DFT results

Calculations on HgZr4N3 (R3m) with DFT (r2SCAN) yield a formation energy of -1.5 eV per atom. With hybrid DFT (HSE06), we obtain for LiCu3Zr2O6 (C2/m) a theoretical band gap of 3.5 eV. Calculations on the (010) facet of Ti2BN (Cmcm) with DFT (r2SCAN) yield a surface energy of 1.4 J/m². With DFT (r2SCAN), we obtain for HfW2B3 (Cmcm) a shear modulus of 212 GPa and a Young's modulus of 516 GPa. Calculations on CaCu5-type LaCu5 (P6/mmm) (elements: metals) with DFT (r2SCAN) (remark: another defect is cheaper) yield an energy of the cheapest swap of two unlike atoms of 2.45 eV. Calculations on CaPbTe2 (R-3m) with hybrid DFT (HSE06) yield a theoretical band gap of 2.0 eV. With DD-r²SCANH with spin-orbit coupling, we obtain for TlIn5Hf2(BO3)8 (R-3) an excess of the least direct gap over the band gap by DD-r2SCANH of 0.24 eV. Calculations on the (010) facet of Cu3Ga2IrO6 (C2/m) (on: cation) with DFT (r2SCAN) yield an adsorption energy of CO on a metal or metalloid ion of -0.41 eV, an adsorption energy of H2O on a metal or metalloid ion of -1.04 eV and an adsorption energy of CO on a metal or metalloid ion less that of H2O of 0.64 eV. Calculations on NdNiBN (P4/nmm) with r²SCAN+rVV10 yield a mean surface energy of the equilibrium shape of 1.51 J/m², a flatness of the equilibrium shape of 1.19, an elongation of the equilibrium shape of 1, a sphericity of the equilibrium shape of 0.88 and a formation energy of a 5 nm particle of -0.953 eV per atom. Calculations on the (100) facet of Ru2O5 (C2/c) with DFT (r2SCAN) yield a work function of 6.7 eV. With a learned potential, on a structure that the potential relaxed and DFT didn't, we obtain for Ta7AsS (P4/mmm) a volume by a learned potential, on a structure that it relaxed and DFT didn't of 18.76 Å³ per atom, a formation energy by a learned potential, on a structure that it relaxed and DFT didn't of -0.339 eV per atom and an energy above rivals by a learned potential, on a structure that it relaxed and DFT didn't of 114 meV per atom. Calculations on Nb3O7 (C2/m) with DFT (r2SCAN) (remark: the magnetic order is undecided) yield a magnetic moment of 0.1 μB per atom.